Calculated properties

1. Cd2OS in Cmc21: r²SCAN average volume per atom 19.0 Å³/atom
2. tetragonal ordered Mg3In0.75Ga0.25 in P4/mmm, Zn_Mg defect (site 4 of 5), 1 in 48: r²SCAN density of states N(E) averaged over approximately E_F ± 0.4 eV 0.348 states/eV per atom